Calculated properties

Compound, Symmetry, System, Method, WF [eV]
epsilon-TiH2, #139, "(101) surface, film thickness 12.7 Å", PBE, 4.1